Calculated properties

- Zn4Cd3Te7 in P1, no. 1, Bi at the Cd position (BiCd) (site 2 of 3), substituted fraction x = 1/6: DFT (r2SCAN) cell length a 4.434 Å, unit-cell parameter b 7.690 Å, c-axis length 13.70 Å, average distance from the dopant site to its 4 nearest neighbors 3.121 Å, volume change per atom 1.531 %
- TaAg2CuSSe3 in Cm, no. 8: hybrid DFT (HSE06) (remark: doubtful: it includes the strain energy of another functional's geometry) formation energy -0.61 eV/atom
- Ir4Mn (110) in I4/m, no. 87, 4.2 Å thick film: HISS (remark: not the ground state; doubtful: it includes the strain energy of another functional's geometry) surface energy per unit area 3.50 J m-2
- TlAsS2 in P-1, no. 2, two-dimensional crystal, layer number N = 1: SG4 conduction-band effective mass 0.84 m0
- Co2BaN2 in I4/mcm, no. 140: WC (remark: doubtful: it includes the strain energy of another functional's geometry) formation energy -0.63 eV/atom
- W5V4 in I4/mmm, no. 139: SevenNet-l3i5 (machine-learned potential) formation energy -0.10 eV/atom
- ordered MgSn0.5Si0.5N2 in I-42m, no. 121: HSEsol calculated max. energy gap near EF 2.620 eV, calculated ε(lowest unoccupied) − ε(highest occupied) 2.620 eV
- KPO2F2 in Pnma, no. 62, neutral P vacancy (VP), 24-atom simulation cell: r²SCAN+D3(BJ) M_tot per cell 3 Bohr magnetons, max. atomic spin moment ms 0.685 Bohr magnetons
- Al2AgNaSe4 in I-4, no. 82: DFT-PBEsol transverse acoustic velocity vT in polycrystalline form 1.725 km/s, elastic Debye temperature θD 198.0 K
- Bi3Ga3Zr10 in P-62m, no. 189, neutral Ga antisite on the Zr site (GaZr) (next to 3 Bi, 2 Ga and 10 Zr), 32-atom cell, μi = μi(pure element): hybrid DFT (HSE06) (remark: doubtful: it includes the strain energy of another functional's geometry) formation energy 0.94 eV
- AgRu2Y4, slab cut parallel to the (0001) plane, ~8 Å thick, indexed on the ordered crystal's axes: optPBE-vdW near-Fermi-level density of states (DOS, window half-width ≈ 0.2 eV) 0.566 states/eV per atom
- SnGa5Ti4 in P4/m, no. 83, Ge at the Ga position (GeGa) (next to 5 Ga, 1 Sn and 6 Ti), substituted fraction x = 1/15: DFT (r2SCAN) near-Fermi-level density of states (DOS, window half-width ≈ 0.4 eV) 0.484 states/eV per atom
- AgHfSc (100) in Pnma, no. 62, 9.5 Å thick film: DFT (r2SCAN) surface energy per unit area 1.66 J m-2
- MgSn2 in R32: BEEF-vdW (remark: doubtful) near-Fermi-level density of states (DOS, window half-width ≈ 0.4 eV) 0.443 states/eV per atom
- Cu4BaP2 (10-11) in R-3m, no. 166, 3.4 Å thick film: hybrid DFT (HSE06) near-Fermi-level density of states (DOS, window half-width ≈ 0.2 eV) 0.253 states/eV per atom
- Ba2CdAsBi (110) in Cmc21, no. 36, 18.3 Å thick film: HISS (remark: doubtful: it includes the strain energy of another functional's geometry) surface energy per unit area 0.62 J m-2
- Zr5Ge4 in P63/mcm, no. 193, Ti at the Zr position (TiZr) (7-fold site), substituted fraction x = 1/20: DFT (r2SCAN) near-Fermi-level density of states (DOS, window half-width ≈ 0.4 eV) 0.492 states/eV per atom
- TaNiAl2 in P4/mmm, (110) surface, 4.0 Å film: PBEsol+DMFT maximum long-time d-shell magnetic moment in the paramagnetic phase 0.045 Bohr magnetons, largest instantaneous d-electron local moment 0.943 Bohr magnetons, quasiparticle mass enhancement 1/Z 1.088
- AuAgFr2Cl6 (100) in I4/mmm, no. 139, 14.5 Å thick film: hybrid DFT (HSE06) VBM depth below vacuum 6.98 eV
- Nb7Fe6 in R-3m, (10-11) surface, 12.6 Å film: DFT-PBEsol near-Fermi-level density of states (DOS, window half-width ≈ 0.2 eV) 1.388 states/eV per atom, electron spin polarization in an energy window around EF -14.28 %, max. atomic spin moment ms 1.626 Bohr magnetons
- Sn6Ru4Gd in I-42m, no. 121, Sb at the Sn position (SbSn) (site 1 of 2), doped with 8.33% antimony: DFT-PBEsol near-Fermi-level density of states (DOS, window half-width ≈ 0.4 eV) 0.504 states/eV per atom, electron spin polarization in an energy window around EF -3.71 %, M_tot per cell 14.04 Bohr magnetons, max. atomic spin moment ms 6.983 Bohr magnetons
- BiCuSr in P-6m2, no. 187, Te at the Bi position (TeBi), substituted fraction x = 1/8: r²SCAN+rVV10+SOC energy of substitution -0.94 eV
- TaRu2 in I41/amd: PET-OMat-S (machine-learned potential) elastic stiffness c44 93.09 GPa, Hill-averaged Poisson ratio 0.349, polycrystalline longitudinal sound velocity 5.115 km/s, transverse acoustic velocity vT in polycrystalline form 2.466 km/s, elastic Debye temperature θD 332.8 K
- FeMo4Ta5 in P4/mmm, no. 123, neutral Ta antisite on the Fe site (TaFe), 40-atom simulation cell: DFT (r2SCAN) (remark: doubtful) M_tot per cell 1.856 Bohr magnetons
- Sc7CBr12 in R3, no. 146, Cl at the Br position (ClBr) (site 3 of 4), substituted fraction x = 1/24: hybrid DFT (HSE06) (remark: doubtful: the cells may differ in a second way, such as a distortion that only some of them made, so their differences needn't come from the stated change) energy of substitution -0.50 eV
- TaFeMn2O6 in R3, no. 146, neutral Mn vacancy (VMn) (site 2 of 2), 40-atom simulation cell: hybrid DFT (HSE06) calculated max. energy gap near EF 1.976 eV, calculated ε(lowest unoccupied) − ε(highest occupied) 1.976 eV, M_tot per cell 23 Bohr magnetons, max. atomic spin moment ms 4.342 Bohr magnetons
- Hf6C5O in C2/m, no. 12: DFT (r2SCAN) (remark: doubtful) near-Fermi-level density of states (DOS, window half-width ≈ 0.4 eV) 0.197 states/eV per atom
- ZnCoLa in P-62m, no. 189: DFT (r2SCAN) calculated bandgap 0.00 eV
- MoW2Ta in P4/mmm, no. 123, Hf at the Ta position (HfTa), substituted fraction x = 1/8: r²SCAN+SOC near-Fermi-level density of states (DOS, window half-width ≈ 0.4 eV) 0.412 states/eV per atom
- Fe2Y3B2N3 (100) in I4/mmm, no. 139, 3.4 Å thick film: vdW-DF2 net spin moment 0.35 μB/atom
- InAg2 (001) in Cmcm, no. 63, 12.0 Å thick film: hybrid DFT (HSE06) calculated bandgap 0.00 eV
- ZnTi (101) in P4/mmm, no. 123, 9.0 Å thick film: r²SCAN+rVV10 near-Fermi-level density of states (DOS, window half-width ≈ 0.2 eV) 1.236 states/eV per atom